Q: What does TASK on r2SCAN geometries give for the P63mc phase of AlN incorporating 1.3×10²¹ C atoms per cm³ in place of 2.78% of its Al atoms (periodic array of neutral dopants, at the undoped r2SCAN lattice, site symmetry m, no spin-orbit coupling) (remark: not checked against measurements)?
A: The theoretical mean energy of the minority-spin C p level in the gap (above the valence band edge) is 5.44 eV, the theoretical bottom of the minority-spin C p level in the gap (above the valence band edge) is 5.33 eV, the theoretical top of the minority-spin C p level in the gap (above the valence band edge) is 5.50 eV, the filling of the minority-spin C p level in the gap is 0.0 % and the share on C of the minority-spin C p level in the gap is 49 %.